Simulation summary

r2SCAN run on orthorhombic Ho2Ir3Ga9 (0 0 1) (Cmcm) finished: surface energy = 1.48 J/m^2
r2SCAN+rVV10 run on Ba2ZnO3 (C2/c), (11-1) surface finished: surface energy = 0.90 J/m^2
r2SCAN run on tetragonal Tc5Si3 (2 1 1) (I4/mcm) finished: surface energy = 2.32 J/m^2
r2SCAN run on monoclinic Sr2Ru3O8 (3 1 -1) (C2/m) finished: surface energy = 0.93 J/m^2
r2SCAN+rVV10 run on Th5Tc3 (P63/mcm), (10-13) surface finished: surface energy = 1.40 J/m^2
r2SCAN run on tetragonal Zr3Si2 (1 0 0) (P4/mbm) finished: surface energy = 2.17 J/m^2
r2SCAN+rVV10 run on tetragonal InSn2Bi (0 0 1) (I-42d) (remark: perhaps lowered by a distortion) finished: surface energy = 0.53 J/m^2
r2SCAN+U+rVV10 run on BiNiO(AsO4) (P-1), (1-11) surface finished: surface energy = 0.86 J/m^2
r2SCAN+rVV10 run on orthorhombic K4BaI6 (1 3 0) (Cmcm) finished: surface energy = 0.21 J/m^2
r2SCAN run on tetragonal Pt8Cd (3 0 1) (I4/mmm) finished: surface energy = 1.55 J/m^2
r2SCAN+rVV10 run on rhombohedral Cs6OCl4 (11-20) (R-3c) finished: surface energy = 0.21 J/m^2
r2SCAN+rVV10 run on tetragonal LaScPt (1 0 3) (P4/nmm) finished: surface energy = 1.32 J/m^2
r2SCAN run on Cr5Si (Cmmm), (010) surface finished: surface energy = 1.91 J/m^2
r2SCAN+rVV10 run on CsDyZnSe3 (Cmcm), (130) surface finished: surface energy = 0.43 J/m^2
r2SCAN+rVV10 run on antiperovskite Ca3SnO (Pm-3m), (110) surface finished: surface energy = 1.08 J/m^2
r2SCAN run on C15 ZrFe2 (1 1 1) (Fd-3m) finished: surface energy = 2.42 J/m^2
r2SCAN+rVV10 run on tetragonal Sm2BiO2 (1 0 3) (I4/mmm) finished: surface energy = 0.99 J/m^2
r2SCAN run on Li12Ag6In (R-3), (11-20) surface finished: surface energy = 0.72 J/m^2
r2SCAN run on tetragonal Pr2Ni3P4 (1 0 2) (P-4m2), non-spin-polarized finished: surface energy = 1.22 J/m^2
r2SCAN+rVV10 run on cubic La4Zn2O (1 1 0) (Fd-3m) finished: surface energy = 1.13 J/m^2
r2SCAN run on orthorhombic CrSn7O16 (0 1 0) (Immm) finished: surface energy = 1.23 J/m^2
r2SCAN run on cubic Ba6Ga7O16 (1 1 0) (I-43d) finished: surface energy = 0.69 J/m^2
r2SCAN run on tetragonal HoRh2Si2 (0 0 1) (I4/mmm) finished: surface energy = 1.71 J/m^2
r2SCAN run on hexagonal YRu3Si2 (20-21) (P6/mmm) finished: surface energy = 1.95 J/m^2
r2SCAN run on SnGeTe2 (Pm), (110) surface finished: surface energy = 0.18 J/m^2
r2SCAN run on triclinic TiSn4O10 (-1 1 2) (P-1) finished: surface energy = 1.23 J/m^2
r2SCAN run on tetragonal Nb4GaB (1 0 1) (P4/mcc) finished: surface energy = 2.61 J/m^2
r2SCAN+rVV10 run on trigonal Ti3TaIn2C2 (0001) (P3m1) finished: surface energy = 2.08 J/m^2
r2SCAN run on niobium indium carbide MAX phase (10-11) (P63/mmc) finished: surface energy = 1.98 J/m^2
r2SCAN run on rhombohedral Mg2Ir3Si (01-12) (R-3m) finished: surface energy = 1.71 J/m^2
r2SCAN+U+rVV10 run on monoclinic K3MoCl6 (potassium hexachloromolybdate(III)) (P21/c), (1 1 -3) facet finished: surface energy = 0.33 J/m^2
r2SCAN run on Mn3Ni12Sb (Im-3m), (211) surface finished: surface energy = 2.18 J/m^2